With DFT (PBEsol), we obtain for a (10-10)-oriented surface of hexagonal InPdTi (#189) (slab thickness = 11.0 Å) a net moment of 0.1 μB per atom.

With SCAN+rVV10, we obtain for monoclinic Sc₄YGd₃O₁₂ (#6) a net moment of 1.1 μB per atom.

With DFT (PBEsol), we obtain for tetragonal europium(III) oxybromide (#129) a net moment of 2.0 μB per atom.

Calculations on the (100) surface of Mn4Co3Ni (I4/mmm) (10.0 Å film) with HSE12 (remark: doubtful: the cells may be in different spin or electronic states, so their differences needn't come from the stated change) yield a net moment of 2.7 μB per atom.

With DFT (r2SCAN), we obtain for the (11-20) surface of CoPt2Cu (R3m) (4.0 Å film) a net moment of 0.8 μB per atom.

Calculations on a sheet of TaFeTe2 (P3m1) (1 layer) with rVV10 yield a net moment of 0.2 μB per atom.

With HISS, we obtain for orthorhombic Co₅Fe (#65) a net moment of 2.0 μB per atom.

Calculations on a (111)-oriented surface of cubic Ni₈N (#225) (slab thickness = 12.3 Å) with optPBE-vdW yield a net moment of 0.3 μB per atom.

Calculations on a (11-20)-oriented surface of rhombohedral MoZnF₆ (#148) (slab thickness = 5.2 Å) with DFT (PBEsol) yield a net moment of 0.2 μB per atom.

Calculations on a (010)-oriented surface of orthorhombic CrHf₂N₃ (#71) (slab thickness = 8.9 Å) with DFT (PBEsol) yield a net moment of 0.4 μB per atom.

Calculations on a (11-20)-oriented surface of trigonal Cu₃Ni₂Pt (#156) (slab thickness = 7.8 Å) with DFT (PBEsol) yield a net moment of 0.2 μB per atom.

With DFT (r2SCAN), we obtain for CuMnBiSe3 (P21/m) (remark: not the ground state) a net moment of 0.8 μB per atom.

Calculations on monoclinic Pt₂Fe₂V (#12) with DFT (r2SCAN) (remark: doubtful) yield a net moment of 0.9 μB per atom.

With optB88-vdW, we obtain for rhombohedral Mn₂Se₃ (#148) a net moment of 1.1 μB per atom.

With DFT (PBEsol), we obtain for monoclinic RuLi₃Na₂O₄ (#5) a net moment of 0.3 μB per atom.

Calculations on tetragonal Ni₂Re₅MnY₄Si₈ (#121) with hybrid DFT (HSE06) (remark: doubtful: the cell isn't fully relaxed) yield a net moment of 0.2 μB per atom.

With DFT (PBEsol), we obtain for a (100)-oriented surface of tetragonal InNi₂Np₂ (#127) (slab thickness = 7.0 Å) (remark: not the ground state) a net moment of 1.5 μB per atom.

With DFT (r2SCAN), we obtain for a (110)-oriented surface of tetragonal Ni₅Fe (#123) (slab thickness = 6.9 Å) a net moment of 1.1 μB per atom.

With DFT (PBEsol), we obtain for the (010) surface of Mn2Rh3Ge (Cmmm) (12.8 Å film) a net moment of 1.4 μB per atom.

With PBEsol+SOC, we obtain for a (11-20)-oriented surface of hexagonal PtGdP (#187) (slab thickness = 4.1 Å) a net moment of 2.3 μB per atom.

With WC, we obtain for hexagonal FeScSi (#189) a net moment of 0.1 μB per atom.

With hybrid DFT (HSE06), we obtain for a (001)-oriented surface of monoclinic CoI₂O₆ (#4) (slab thickness = 9.3 Å) a net moment of 0.3 μB per atom.

Calculations on L12 NiFe₃ (#221) with DFT (PBEsol) yield a net moment of 1.6 μB per atom.

Calculations on CoGaGe (P4/nmm) with DFT (r2SCAN) yield a net moment of 0.2 μB per atom.